Simulation summary

1. O vacancy with added F near the amorphous HfO2/amorphous InGa3Zn2O8 interface, 0.7 Å deep in a-InGa3Zn2O8, measured from interface 2: DFT (r2SCAN) (remark: one site in one model; a lower structure may be missing; not checked against measurements) detachment energy of fluorine as a free atom when the Fermi level lies at the valence band edge of amorphous InGa3Zn2O8 3.50 eV, F binding energy with EF at midgap of a-InGa3Zn2O8 (free-atom reference, positive = bound) 4.36 eV, binding energy of F relative to a free F atom (positive if bound), Fermi level at the CBM of amorphous InGa3Zn2O8 5.21 eV
2. N vacancy with added F near the interface of SiO2 on the polar faces of GaN, 1.3 Å deep in GaN, interface 1, Ga-face (0001) GaN/SiO2: HISS (remark: one site in one model; the defect moves or rebonds away from this site; includes a wider rearrangement of the stack; not checked against measurements) energy required to remove the F atom to a free neutral atom at fixed defect charge 0 4.84 eV, F binding energy Eb (free-atom reference, positive if bound, EF at the GaN CBM) 4.33 eV
3. O vacancy with added F near the amorphous Al2O3/amorphous InGaZnO4 interface, 0.4 Å deep in a-Al2O3, measured from interface 2: DFT (r2SCAN) (remark: one site in one model; not checked against measurements) energy required to remove the F atom to a free neutral atom at fixed defect charge +1 6.61 eV
4. O vacancy with added F near the amorphous HfO2/amorphous In3GaZn2O8 interface, 0.8 Å deep in a-HfO2, measured from interface 1: DFT (r2SCAN) (remark: one site in one model; the defect moves or rebonds away from this site; a lower structure may be missing; not checked against measurements) detachment energy of fluorine as a free atom when the Fermi level lies at the valence band edge of amorphous In3GaZn2O8 3.39 eV, F binding energy with EF at midgap of a-In3GaZn2O8 (free-atom reference, positive = bound) 3.98 eV, binding energy of F relative to a free F atom (positive if bound), Fermi level at the CBM of amorphous In3GaZn2O8 4.57 eV